Simulation summary

With PW91, we obtain for a neutral tungsten monovacancy in C₃Ta₂W (#11) (24 atoms per supercell) a DOS within ~0.4 eV of E_F of 0.296 states/eV per atom. Calculations on iron substituting for vanadium in HfTe₄V (#10) (1 in every 4 substituted) with vdW-DF-cx yield a DOS within ~0.4 eV of E_F of 0.617 states/eV per atom, a spin polarisation in the vicinity of the Fermi level of 21.10 %, a total spin magnetic moment of the cell of 6.13 μ_B and a largest single-site spin moment (m_max) of 1.948 μ_B. Calculations on CoV₃ (#223) with PBE yield a DOS within ~0.4 eV of E_F of 0.975 states/eV per atom. Calculations on ε-Au₃In with revPBE yield a DOS within ~0.4 eV of E_F of 0.323 states/eV per atom. Calculations on a neutral platinum monovacancy in PtTe (#166) (28 atoms per supercell) with PBE yield a DOS within ~0.4 eV of E_F of 0.490 states/eV per atom. With PBEsol, we obtain for a neutral molybdenum monovacancy (next to 2 Mo, 1 S and 5 Te) in a sheet of Mo₄SSeTe₆ (24 atoms per supercell) a DOS within ~0.4 eV of E_F of 0.411 states/eV per atom. Calculations on chlorine substituting for oxygen in pyrite-type ruthenium(IV) oxide (1 in every 16 substituted) with r2SCAN (remark: doubtful: the average over energy may be far from the value at the Fermi level itself, and can even change the other way) yield a DOS within ~0.4 eV of E_F of 0.477 states/eV per atom. Calculations on arsenic substituting for germanium (site 1 of 4) in Ge₄Mo₂Si₆W₃ (#107) (12.5% As substitution) with PBE yield a DOS within ~0.4 eV of E_F of 0.225 states/eV per atom. With PBEsol, we obtain for a neutral titanium monovacancy in Al₂C₂Mo₃Ti (#156) (32 atoms per supercell) a DOS within ~0.4 eV of E_F of 0.502 states/eV per atom. Calculations on a neutral aluminum monovacancy in Al₂Mg (#164) (27 atoms per supercell) with r2SCAN yield a DOS within ~0.4 eV of E_F of 0.358 states/eV per atom. With PBEsol, we obtain for Ag₂Ba₂CS (#187) a DOS within ~0.4 eV of E_F of 0.208 states/eV per atom. Calculations on AlInPSb (#160) with PBE yield a DOS within ~0.4 eV of E_F of 0.094 states/eV per atom. With WC, we obtain for La4Ru2MnFeSi4 (I-42m) a DOS within ~0.4 eV of E_F of 0.846 states/eV per atom, a spin polarisation in the vicinity of the Fermi level of -21.50 % and a largest single-site spin moment (m_max) of 2.246 μ_B. Calculations on neutral carbon in an interstitial position in r-Al₂Ti (24 atoms per supercell) with SCAN yield a DOS within ~0.4 eV of E_F of 0.430 states/eV per atom. Calculations on neutral oxygen in an interstitial position in tricobalt tetrasulfide (#141) (28 atoms per supercell) with AM05 yield a DOS within ~0.4 eV of E_F of 0.575 states/eV per atom. Calculations on a neutral native cobalt interstitial in CoHfSi (#44) (-0.75% biaxial epitaxial strain on (110) (ordered-phase indexing), 24-atom simulation cell) with PBEsol (remark: doubtful) yield a DOS within ~0.4 eV of E_F of 0.774 states/eV per atom. With LDA, we obtain for chlorine substituting for sulfur in MoS₂Se₂V (#187) (12.5% Cl substitution) (remark: doubtful) a DOS within ~0.4 eV of E_F of 0.390 states/eV per atom. With PBE, we obtain for HfZrTiN3 (C2) a DOS within ~0.4 eV of E_F of 0.393 states/eV per atom. Calculations on silicon substituting for arsenic in AsGa₄Sb₃ (#160) (1 in every 4 substituted) with r2SCAN+D3(BJ) (remark: doubtful) yield a DOS within ~0.4 eV of E_F of 0.118 states/eV per atom. With PBE, we obtain for Nb3CN2 (P6322) a DOS within ~0.4 eV of E_F of 0.356 states/eV per atom and a ΔE_mix vs. P63/mmc NbN and P63/mmc NbC of -20.94 meV per atom. Calculations on Mo₄Nb₂Ti (#8) with PBE yield a DOS within ~0.4 eV of E_F of 0.834 states/eV per atom. With LDA, we obtain for carbon substituting for boron in yttrium hexaboride (#221) (4.17% C substitution) a DOS within ~0.4 eV of E_F of 0.129 states/eV per atom. Calculations on molybdenum substituting for hafnium in CHfNTi (#160) (1 in every 7 substituted) with r2SCAN yield a DOS within ~0.4 eV of E_F of 0.246 states/eV per atom. With PBEsol, we obtain for HfNbO₈Ti₂ (#89) (remark: doubtful) a DOS within ~0.4 eV of E_F of 0.317 states/eV per atom and a spin polarisation in the vicinity of the Fermi level of 61.75 %.